DFT results

We ran HSE06 ΔSCF on r2SCAN geometries on the Va_O-N_O associate in zircon-type ZrSiO4 (charge -1, atom: Zr with 1 N at 2.12 Å and 6 O at 2.16 to 2.31 Å, 2.1 Å from the defect) (remark: such values missed their lab check, which had only other elements) and found that its E_B(Zr 3d) − E_B(Zr 3d, perfect crystal) is -1.20 eV.

We ran HSE06 ΔSCF on r2SCAN geometries on the Sc_Hf-La_Zr associate in hafnium zirconium oxide HfZrO4 (space group Pc) (polar orthorhombic phase, Hf and Zr in alternate (001) planes, charge 0, atom: Zr with 8 O at 2.00 to 2.47 Å, 3.7 Å from the defect) (remark: such values missed their lab check, which had only other elements) and found that its E_B(Zr 3d) − E_B(Zr 3d, perfect crystal) is 0.20 eV.

When a Zr atom (bonded to 6 O at 2.04 to 2.16 Å; 2.4 Å from the defect's centre; 2.8 Å into the amorphous ZrO2 from the interface) at an O vacancy (charge +2; 1.9 Å into the amorphous ZrO2 from the interface) in a stack of a-ZrO2/a-Al2O3 stack is calculated with PBEsol ΔSCF on HSE06 geometries (remark: atoms' shifts narrowly missed their lab check; one small model of the interface; includes a wider rearrangement of the stack; atoms move off their sites; the defect has rebonded away from its first site), the Zr 3d CLS vs. the same atom with the defect absent is 0.41 eV, the initial-state contribution to the Zr 3d core-level shift relative to the same atom without the defect is 0.38 eV and the screening part of the defect-induced Zr 3d core-level shift (same atom, with vs. without the defect) is 0.03 eV.